First-principles data

When V2LiH4 in #12 is calculated with r2SCAN meta-GGA, the magnetic moment is 0.00 μB per atom. Experimentally, KF (Fm-3m) has a band gap of 10.7 eV (rocksalt). We ran r2SCAN+U+rVV10 on rock salt KF and found that its computed VBM–CBM gap is 6.92 eV. We ran r2SCAN with independent particles and HSE06's gap, where absorption reaches 1 per μm on CsZn4P3 in P4/mmm (gap: HSE06, wavelength: 589, thickness: 500) and found that its photon energy at α = 1 × 10⁴ cm⁻¹ is 2.25 eV. We ran r2SCAN+rVV10 on Li3LaSb2 in P-3m1 (no spin) and found that its V/N is 22.9 Å³ per atom.